DFT results

Compound & Space group & Case & Method & Remark & Result \\
\hline
B3 ZnO & - & -1.5% (111) biaxial strain & Tersoff (force field) & - & elastic strain energy 3.739 meV per atom; average in-plane stress (σ$_{xx}$ + σ$_{yy}$)/2 (tensile > 0) -3.441 GPa \\
RuNi & P4/mmm & lattice parameters set to RuIr values & MS2 & - & total magnetic moment per atom 0.64 μB/atom \\
Mg$_2$ZnO$_3$ & P-3m1 & -3% strain along [0001], no Poisson relaxation & PBEsol & without LO-TO splitting & highest phonon wavenumber at q = 0 (without LO–TO splitting) 633 cm⁻¹ \\
CsNO & Amm2 & - & r²SCAN & - & lowest optical phonon frequency at Γ (imaginary shown as negative) 104.8 cm⁻¹ \\